{"formula": "InGa2AsSb2", "sg": "P3m1", "case": "biaxially strained by -4.5% in the (10-10) plane, cell otherwise fixed", "xc": "vdW-DF-cx", "electronic DOS in a window of about ±0.2 eV centered on the Fermi energy [states/eV per atom]": 0.068}
{"formula": "YScSeS", "sg": "Pm", "xc": "DFT-HSE06", "volume [Å3/atom]": 20.7}
{"formula": "Sc3Al3PNO6", "sg": "Cm", "xc": "DFT-PBEsol", "average high-frequency dielectric constant": 5.820, "static refractive index n(0) averaged over directions": 2.412}
{"formula": "Cd4SeTe3", "sg": "Pm", "case": "-0.5% biaxial strain in the (001) plane", "xc": "bond-order (force field)", "volume [Å3/atom]": 32.1}
{"formula": "Cd2AlAsN4", "sg": "Pmn2_1", "xc": "DFT-PBEsol", "remark": "doubtful", "εs": 11.5}
{"formula": "strontium palladium phosphide SrPdP", "sg": "P-6m2", "xc": "SevenNet-0 (machine-learned potential)", "remark": "without LO-TO splitting", "highest phonon wavenumber at q = 0 (without LO–TO splitting) [1/cm]": 198}
{"formula": "SrClBr", "sg": "P4/nmm", "xc": "DFT-PBEsol", "average high-frequency dielectric constant": 3.237, "static refractive index n(0) averaged over directions": 1.799, "optical birefringence (extraordinary minus ordinary)": -0.011}
{"formula": "strontium silver selenide SrAg2Se2", "sg": "P-3m1", "xc": "DFT-r2SCAN", "remark": "without LO-TO splitting", "highest phonon wavenumber at q = 0 (without LO–TO splitting) [1/cm]": 165}